Simulation summary

With r²SCAN, we obtain for Ba5Au4In intermetallic [P4/mmm] a reflectance (450 nm) of 40 %, a reflectance (550 nm) of 44 %, a reflectance (633 nm) of 49 % and a reflectance (650 nm) of 51 %.